Compound; Symmetry; Theory; Atomic volume [Å3/atom]
hexagonal BaCuSb; P6₃/mmc, #194; DFT (PBEsol); 28